First-principles data

scalar-relativistic r2SCAN predicts that a single gas-phase pair of neutral O and Ar atoms (lowest-energy spin-unrestricted solution found) has a Nα − Nβ at R = 1.4 Å of 0.00, a Nα − Nβ at R = 1.5 Å of 0.00, a Nα − Nβ at R = 1.6 Å of 0.00, a Nα − Nβ at R = 1.8 Å of 0.00, a Nα − Nβ at R = 2 Å of 2 and a Nα − Nβ at R = 2.2 Å of 2.
harmonic transition-state theory on rev-vdW-DF2 gives the reaction Si3H8* + Cl* → SiH3SiH2SiH2* + HCl* on the Co/Si-terminated CoSi(100) surface (remark: this method missed its lab check on barriers; an adsorbate has partly split) a log10 k_fwd (s⁻¹ per site, unit coverages) at 200 °C of 1.6, a log10 k_fwd (s⁻¹ per site, unit coverages) at 300 °C of 3.6, a log10 k_fwd (s⁻¹ per site, unit coverages) at 400 °C of 5.0 and a log10 kb (s⁻¹ per site, unit coverages) at 300 °C of 8.4.